Simulation summary

r²SCAN gives BiCsF6K in P-31c an occupation n_6p per Bi atom of 0.9, a band center ε_6p − E_VBM of occupied Bi states of -4.76 eV, an occupation n_2p per F atom of 5.6 and a band center ε_2p − E_VBM of occupied F states of -3.23 eV.
r²SCAN predicts that Ni2RhSc6 in Immm has a R at λ = 450 nm of 49 %, a R at λ = 550 nm of 56 %, a R at λ = 633 nm of 57 % and a R at λ = 650 nm of 56 %.